With MACE-MPA-0 (machine-learned potential), we obtain for tetragonal SnHfGe₂O₈ [No. 119] an average volume per atom of 11.9 A^3/atom. Calculations on tetragonal intermetallic MoPt [No. 123] with EAM (force field) yield an average volume per atom of 15.8 A^3/atom.